{"formula": "monoclinic Cd2MgS5Zn2", "sg": "Cm, no. 8", "xc": "PET-MAD-S 1.6 (machine-learned potential)", "frequency of the lowest Γ-point optical mode (negative values denote imaginary frequencies) [1/cm]": 49.96}
{"formula": "trigonal CrLaO8P2", "sg": "P-3, no. 147", "case": "neutral interstitial hydrogen atom, 36 atoms per supercell", "xc": "HSE06", "maximum host-atom displacement Δr_max [Å]": 0.614}
{"formula": "rhombohedral NRhTi2(11-20) surface", "sg": "R-3m, no. 166", "case": "t_film = 5.8 Å", "xc": "HISS", "density of electronic states g(E) within roughly 0.2 eV on either side of the Fermi level [states/eV per atom]": 0.541}
{"formula": "tetragonal CoW2(101) surface", "sg": "I4/mcm, no. 140", "case": "t_film = 9.2 Å", "xc": "r2SCAN", "surface energy per unit area [J/m²]": 3.61}
{"formula": "orthorhombic AgAl4Cu3Ti4", "sg": "Amm2, no. 38", "case": "neutral aluminum-on-titanium antisite defect (next to 1 Ag, 5 Al, 6 Cu and 4 Ti), 36-site supercell, all Δμ = 0 relative to the elemental phases", "xc": "PBEsol", "ΔE_f [eV]": 0.32}
{"formula": "cubic Be6NiO8", "sg": "Fm-3m, no. 225", "xc": "SCAN", "volume per atom [Å³/atom]": 6.6}
{"formula": "monoclinic Cu8GaY3", "sg": "Cm, no. 8", "case": "tantalum on the yttrium site (next to 12 Cu, 1 Ga and 3 Y), on 1 of 9 sublattice sites", "xc": "HSE06", "remark": "doubtful: it includes the strain energy of another functional's geometry", "substitution energy E_sub [eV]": 2.10}
{"formula": "tetragonal As2Cr2Sr", "sg": "I4/mmm, no. 139", "case": "neutral chromium interstitial, 25 atoms per supercell", "xc": "r²SCAN+rVV10", "remark": "not the ground state; doubtful", "density of electronic states g(E) within roughly 0.4 eV on either side of the Fermi level [states/eV per atom]": 0.578, "spin polarization near E_F [%]": -1.86, "cell spin magnetic moment [Bohr magnetons]": 26.57, "maximum local spin moment [Bohr magnetons]": 2.916}
{"formula": "Chevrel-phase YMo6S8", "sg": "R-3", "case": "neutral Y-on-Mo antisite, 30-atom cell", "xc": "GFN1-xTB (tight binding)", "remark": "doubtful: the average over energy may be far from the value at the Fermi level itself, and can even change the other way", "density of electronic states g(E) within roughly 0.4 eV on either side of the Fermi level [states/eV per atom]": 0.385}
{"formula": "TiAu3Zn2", "sg": "P4/mmm", "xc": "LDA", "remark": "doubtful: it includes the strain energy of another functional's geometry", "heat of formation [eV per atom]": -0.30}
{"formula": "cubic AlCuNbNi(110) surface", "sg": "F-43m, no. 216", "case": "t_film = 4.2 Å", "xc": "PBEsol", "density of electronic states g(E) within roughly 0.2 eV on either side of the Fermi level [states/eV per atom]": 1.039}
{"formula": "tetragonal BFe2(101) surface", "case": "t_film = 6.4 Å", "xc": "PBEsol", "electron work function [eV]": 4.41, "observed": "BFe2 (I4/mcm): work function 3.3 eV"}